Simulation summary

[r²SCAN with HSE06 band edges] AgHg2GaS4 (silver mercury gallium sulfide) (I-42m, tetragonal), Hg-on-Ag antisite: (0/+) defect level above the top of the valence band = 1.18 eV, donor ionization energy (0/+) = 0.01 eV
[r²SCAN] ZrSiO4 (I41/amd), F on O's site next to a vacancy of Si (remark: F_O–v_Si can rearrange into a lower defect): (3-/0) defect level above the top of the valence band = 1.77 eV
[r²SCAN+rVV10 with HSE06 band edges] AgCuCdSnSe4 (I-4), Cd on Ag's site: (0/+) defect level above the top of the valence band = 0.61 eV, donor ionization energy (0/+) = 0.01 eV
[r²SCAN+rVV10 with HSE06 band edges] Ba5Se4S (Immm, orthorhombic), substitutional Pr impurity at the Ba site, site 2a at 0 0 0 (remark: 4f levels left out): (0/+) defect level above the top of the valence band = 2.80 eV, donor ionization energy (0/+) = 0.04 eV